Computed values

| Formula | Symmetry | System | Functional | Remark | Surface formation energy [J m⁻²] |
|---|---|---|---|---|---|
| MoScO2(10-10) | R-3m, #166 | 3.5 Å film | HSE06 | doubtful: it includes the strain energy of another functional's geometry | 1.40 |
| AuO(001) | C2/c, #15 | 10.2 Å film | PBEsol | - | 1.06 |